DFT results

1. ScBe5 intermetallic in P6/mmm, No. 191, (0001)-oriented surface: r²SCAN γ_surf 2.51 J m⁻²
2. zirconium cadmium oxide Zr3Cd3O in Fd-3m, No. 227, (110)-oriented surface: r²SCAN+rVV10 γ_surf 1.59 J m⁻²
3. As2SeS2(11-23) in R-3m, No. 166: r²SCAN+rVV10 (remark: perhaps lowered by a distortion) γ_surf 0.20 J m⁻²
4. Cu2CdSnTe3Se in Cm, (001) surface: r²SCAN (remark: may be polar) γ_surf 0.57 J m⁻²